Calculated properties

The reaction MoF6 → MoF5* + F* on pristine amorphous Al2O3 (1.11 nm² slab cell, gas phase at 10 Pa) was studied in transition-state theory on r2SCAN+rVV10 (remark: this method missed its lab check on sticking probabilities; a higher saddle may lie on the way; one patch of a glass that a learned potential made; the adsorbed molecule has a nearly broken bond), where its log10 of the attempt frequency for reaction from the adsorbed state in s⁻¹ at 250 °C equals 13.3 and its base-10 logarithm of the unimolecular rate constant from the adsorbed state in s⁻¹ at 250 °C equals 11.8.
Within DFT-HSE06, interstitial P in zinc-blende InP [F-43m] (charge 0, spin 1/2, about Cs symmetry, nucleus: P with 4 In at 2.52 to 2.56 Å, 4.16 Å from the atom with the most spin, mean of 2 alike) is found to have a spin-up minus spin-down electron count in the atom's Voronoi cell of 0.011 electrons, a N_s↑ − N_s↓ in the atom's PAW sphere of 0.001 electrons and a p-orbital spin population in the atom's PAW sphere of 0.005 electrons.
An O atom (neighbours Ga at 1.82 Å (which has 4 O), Zn at 1.87 Å (4 O), Ga at 1.88 Å (3 O); 3.06 Å from the defect) at an O vacancy (charge 0; the missing O was bonded to 3 Ga; nearest metals Ga at 1.4 Å, Ga at 1.7 Å, Ga at 1.9 Å, Zn at 3.5 Å and Zn at 3.5 Å) in amorphous In-Ga-Zn-O (In:Ga:Zn = 1:3:2) (broadening width 1 eV, energies corrected to reproduce the experimental peak in ZnO) was studied in r2SCAN with half a core hole (remark: not checked against measurements; a learned potential made the glass), where its oxygen K-edge photoabsorption cross section at peak 1 of 4 equals 1.01 Mb, its peak absorption cross section at the oxygen K edge (2nd peak out of 4) equals 1.08 Mb, its oxygen K-edge X-ray absorption cross section at peak 3 of 4 equals 1.11 Mb and its peak absorption cross section σ_peak at the oxygen K edge (4th peak out of 4) equals 0.68 Mb.
the gas-phase dissociation Ru(allyl)(CO)2⁺ → Ru(allyl)(CO)⁺ + CO was studied in ωB97M-V//ωB97X-D3(BJ) (remark: not checked against measurements), where its ΔE of dissociation at 0 K equals 1.64 eV.
One NH3 molecule in low-density SiO2 glass (min.-energy site, 1 cell, d(center–nearest atom) = 2.4 Å in pristine glass, min. contact d(N···Si) = 2.03 Å) was studied in rev-vdW-DF2 on r2SCAN+rVV10 geometries (remark: not checked against measurements; the glass is a bond-switching model), where its E_sol (vs. free gas, < 0 if bound) equals -0.73 eV.
Within B2GP-PLYP-D3(BJ)//ωB97X-D3(BJ), the gas-phase dissociative ionization e⁻ + Fe(CO)4(NH3) → Fe(CO)3(NH3)⁺ + CO + 2 e⁻ (remark: not checked against measurements; the double hybrid and the other functionals disagree; a ground state's spin is unsure) is found to have a thermochemical onset at 0 K of 9.39 eV.
Ru on Al's site in wurtzite AlN [P63mc] (net spin 0 μB at charge +1 and 1 μB at charge 0) was studied in DD-r2SCAN (remark: such values missed their lab check), where its ΔE_rel at q = +1, initial geometry q = 0 equals 0.82 eV, its Huang–Rhys factor for lattice relaxation after the charge-state change 0 → +1, evaluated in charge state +1 equals 12, its effective harmonic phonon energy of the q = +1 potential energy curve in the +1/0 configuration coordinate diagram equals 63 meV, its ΔE_rel at q = 0, initial geometry q = +1 equals 0.83 eV, its Huang–Rhys factor for lattice relaxation after the charge-state change +1 → 0, evaluated in charge state 0 equals 12 and its effective harmonic phonon energy of the q = 0 potential energy curve in the +1/0 configuration coordinate diagram equals 61 meV.
Within HSE06 ΔSCF on r2SCAN geometries, Li on Zn's site next to a vacancy of O in wurtzite ZnO [P63mc] (charge +1, atom: Li with 3 O at 1.87 to 1.88 Å, part of the defect) (remark: such values missed their lab check, which had only other elements) is found to have a Li 1s core-level binding energy shift relative to substitutional Li on the Zn site in charge state -1 of 1.32 eV.